DFT results

We ran ωB97M-V//r2SCAN+rVV10 on Mo(CO)6 adsorbed on a full inhibitor layer of octylphosphonic acid (bound by OctPO3H2 → OctPO3H2*; 4.5 per nm²) on amorphous Al2O3 with 7.2×10¹⁴ OH/cm² (1.11 nm² of surface per supercell) (remark: not checked against measurements; one patch of a glass that a learned potential made; the reference layer relaxed to a lower form; the slab has a lower form) and found that its ΔE_ads for the molecularly adsorbed state (negative = stable) is -0.57 eV.

When tricarbonyl(cycloheptatriene)molybdenum adsorbed on a full inhibitor layer of ethanol (bound by EtOH → C2H5O* + ½ H2; 6.7 per nm²) on clean (100)-oriented TiN surface (1.78 nm² of surface per supercell) is calculated with rev-vdW-DF2//r2SCAN+rVV10 (remark: not checked against measurements; its electronic state is in doubt), the ΔE_ads for the molecularly adsorbed state (negative = stable) is -0.41 eV.

When bis(acetylacetonato)dicarbonylruthenium adsorbed on a full inhibitor layer of acetic acid (bound by AcOH → C2H3O2* + ½ H2; 7.6 per nm²) on clean Ru(0001) surface (1.57 nm² of surface per supercell) is calculated with r2SCAN+rVV10 (remark: not checked against measurements), the ΔE_ads for the molecularly adsorbed state (negative = stable) is -0.55 eV.

When MoO2Cl2 adsorbed on a full inhibitor layer of aniline (bound by aniline + OH* → C6H6N* + H2O; 4.9 per nm²) on hydroxylated wurtzite ZnO(0001), with 5.6 bridging OH per nm² (1.44 nm² cell) is calculated with rev-vdW-DF2//r2SCAN+rVV10 (remark: not checked against measurements; the polar slab has an unscreened field), the ΔE_ads for the molecularly adsorbed state (negative = stable) is -0.30 eV.

When dicarbonyl(cyclopentadienyl)cobalt adsorbed on a full inhibitor layer of acetic acid (bound by AcOH + OH* → C2H3O2* + H2O; 0.7 per nm²) on methylated amorphous SiO2 with 2.8 Si-CH3/nm² and 1.4 OH/nm² (model of SiOCH) (1.45 nm² of surface per supercell) is calculated with optB88-vdW//r2SCAN+rVV10 (remark: not checked against measurements; one patch of a glass that a learned potential made; the slab may have a lower form), the ΔE_ads for the molecularly adsorbed state (negative = stable) is -0.93 eV.

We ran rev-vdW-DF2//r2SCAN+rVV10 on tetrakis(dimethylamido)hafnium adsorbed on a full inhibitor layer of aniline (bound by aniline → C6H6N* + ½ H2; 3.5 per nm²) on W(110), with half a layer of O in threefold hollows (2×1) (1.70 nm² cell) (remark: not checked against measurements) and found that its ΔE_ads for the molecularly adsorbed state (negative = stable) is -0.53 eV.

We ran rev-vdW-DF2//r2SCAN+rVV10 on bis(ethylcyclopentadienyl)ruthenium adsorbed on a full inhibitor layer of aniline (bound by aniline → C6H6N* + H*; 1.7 per nm²) on pristine amorphous HfO2 (1.19 nm² of surface per supercell) (remark: not checked against measurements; crowded by its periodic images; one patch of a glass that a learned potential made) and found that its ΔE_ads for the molecularly adsorbed state (negative = stable) is -0.83 eV.

When MoO2Cl2 adsorbed on a full inhibitor layer of benzenethiol (bound by PhSH → C6H5S* + ½ H2; 2.0 per nm²) on clean Mo(110) surface (1.54 nm² of surface per supercell) is calculated with optB88-vdW//r2SCAN+rVV10 (remark: not checked against measurements; the inhibitors move aside, over an unknown barrier), the ΔE_ads for the molecularly adsorbed state (negative = stable) is -2.04 eV.

We ran optB88-vdW//r2SCAN+rVV10 on tricarbonyl(cycloheptatriene)molybdenum adsorbed on bare cubic TaN(100), distorted (1.54 nm² of surface per supercell) (remark: not checked against measurements; a structure isn't fully relaxed; its electronic state is in doubt; the adsorbed molecule has a nearly broken bond; the ideal slab's distortion is peculiar to this cell) and found that its ΔE_ads for the molecularly adsorbed state (negative = stable) is -3.39 eV.

When bis(cyclopentadienyl)dimethylhafnium adsorbed on a full inhibitor layer of butanethiol (bound by BuSH → C4H9S* + ½ H2; 6.1 per nm²) on clean Cu(111) surface (1.48 nm² of surface per supercell) is calculated with rev-vdW-DF2//r2SCAN+rVV10 (remark: not checked against measurements), the ΔE_ads for the molecularly adsorbed state (negative = stable) is -0.42 eV.

We ran optB88-vdW//r2SCAN+rVV10 on (1,3-cyclohexadiene)(p-cymene)ruthenium adsorbed on amorphous Ta2O5 with 4.7×10¹⁴ OH/cm² (1.27 nm² of surface per supercell) (remark: not checked against measurements; one patch of a glass that a learned potential made; the slab has a lower form) and found that its ΔE_ads for the molecularly adsorbed state (negative = stable) is -1.63 eV.

When MoO2Cl2 adsorbed on a full inhibitor layer of aniline (bound by aniline → C6H6N* + ½ H2; 3.0 per nm²), less one molecule per cell, on clean Rh(111) surface (0.99 nm² of surface per supercell) is calculated with optB88-vdW//r2SCAN+rVV10 (remark: not checked against measurements; its electronic state is in doubt; r2SCAN+rVV10's magnetism here may be an artefact), the ΔE_ads for the molecularly adsorbed state (negative = stable) is -2.33 eV.

We ran rev-vdW-DF2//r2SCAN+rVV10 on H2O adsorbed on a full inhibitor layer of trimethoxy(propyl)silane (bound by Si(nPr)(OMe)3 → SiC5H13O2* + CH3O*; 1.3 per nm²) on bare C54-phase TiSi2(001) (1.57 nm² of surface per supercell) (remark: r2SCAN+rVV10 missed its lab check on layers' densities and losses; the slab has a lower form) and found that its ΔE_ads for the molecularly adsorbed state (negative = stable) is -0.81 eV.

We ran HSE06-D3(BJ)//r2SCAN+rVV10 on H2 adsorbed on a full inhibitor layer of butylphosphonic acid (bound by BuPO3H2 + H* → PC4H10O3* + H2; 5.1 per nm²) on H-passivated Si(100)-2×1 with each dimer atom bonded to one H (1.18 nm² of surface per supercell) (remark: r2SCAN+rVV10 missed its lab check on layers' densities and losses) and found that its ΔE_ads for the molecularly adsorbed state (negative = stable) is -0.07 eV.

We ran ωB97M-V//r2SCAN+rVV10 on HfCl4 adsorbed on a full inhibitor layer of aniline (bound by aniline + OH* → C6H6N* + H2O; 3.3 per nm²) on hydroxylated hexagonal La2O3(0001) (10.0 OH/nm²) (1.20 nm² of surface per supercell) (remark: not checked against measurements; the slab has a lower form; the surface has many forms, and lower ones may exist) and found that its ΔE_ads for the molecularly adsorbed state (negative = stable) is -0.95 eV.

When H2O adsorbed on a full inhibitor layer of bis(dimethylamino)dimethylsilane (bound by SiMe2(NMe2)2 + H* → SiC4H12N* + C2H7N; 2.0 per nm²) on amorphous MoO3, OH coverage 4.1 nm⁻² (native MoOx model) (1.46 nm² of surface per supercell) is calculated with HSE06-D3(BJ)//r2SCAN+rVV10 (remark: r2SCAN+rVV10 missed its lab check on layers' densities and losses; one patch of a glass that a learned potential made), the ΔE_ads for the molecularly adsorbed state (negative = stable) is -0.81 eV.